DFT results

Calculations on a Zn atom (neighbours O at 1.93, 1.96 and 2.01 Å; H at 1.75 Å; nearest metal Zn at 2.85 Å; 1.75 Å from the defect) at an O vacancy holding one H (charge +1; as H on metal; the missing O was bonded to 2 In and 2 Zn; nearest metals Zn at 2.0 Å, Zn at 2.0 Å, In at 2.2 Å, In at 2.9 Å and Zn at 3.2 Å) in amorphous indium zinc oxide with an atomic In:Zn ratio of 1:5 with LAK ΔSCF on r²SCAN geometries (remark: not checked against measurements; a learned potential made the glass; without the cell's charged background, about 0.2 eV higher per unit of positive charge) yield a core-level Zn 2p binding-energy shift (relative to its element's mean in the defect-free film) of 0.25 eV.
With r²SCAN ΔSCF, we obtain for a Zn atom (with a share of the trapped electrons; neighbours O at 1.96, 2.06 and 2.15 Å; nearest metal Ga at 2.43 Å; 6.21 Å from the defect) at interstitial H (charge -1; as a hydroxyl; nearest metals Ga at 2.3 Å, Zn at 2.4 Å, Zn at 2.6 Å, Zn at 2.7 Å and Zn at 3.0 Å) in amorphous gallium zinc oxide with an atomic Ga:Zn ratio of 1:2 (remark: not checked against measurements; a learned potential made the glass; metals trap two of the electrons, and in HSE06 such forms are almost never as stable as charge +1; includes a lasting rearrangement of the glass; without the cell's charged background, about 0.2 eV higher per unit of positive charge) a core-level Zn 2p binding-energy shift (relative to its element's mean in the defect-free film) of -0.37 eV.
With LAK ΔSCF on r²SCAN geometries, we obtain for a Zn atom (with a share of the trapped electrons; neighbours O at 1.91, 2.01 and 2.07 Å; nearest metal In at 2.54 Å; 3.07 Å from the defect) at interstitial H (charge -1; as a hydroxyl; nearest metals Zn at 2.3 Å, Zn at 2.4 Å, Zn at 2.5 Å, Zn at 2.6 Å and In at 2.8 Å) in In-Ga-Zn oxide (amorphous, 2:1:3 metal atomic ratio) (remark: not checked against measurements; a learned potential made the glass; metals trap two of the electrons, and in HSE06 such forms are almost never as stable as charge +1; includes a lasting rearrangement of the glass; without the cell's charged background, about 0.2 eV higher per unit of positive charge) a core-level Zn 2p binding-energy shift (relative to its element's mean in the defect-free film) of -0.12 eV.
Calculations on a Zn atom (with a share of the trapped electrons; neighbours O at 1.97, 1.97 and 2.03 Å; nearest metal Zn at 2.77 Å; 1.75 Å from the defect) at an O vacancy with one H 2.3 Å away (charge -1; as H on metal; the missing O was bonded to 1 In and 3 Zn; the metals nearest to the vacant site are In at 1.5 Å, Zn at 1.7 Å, Zn at 1.9 Å, Zn at 2.4 Å and Zn at 3.4 Å) in amorphous indium zinc oxide with an atomic In:Zn ratio of 1:1 with HSE06 ΔSCF on r²SCAN geometries (remark: not checked against measurements; a learned potential made the glass; it may ionize in a larger cell; metals trap two of the electrons, and in HSE06 such forms are almost never as stable as charge +1; without the cell's charged background, about 0.2 eV higher per unit of positive charge) yield a core-level Zn 2p binding-energy shift (relative to its element's mean in the defect-free film) of -0.10 eV.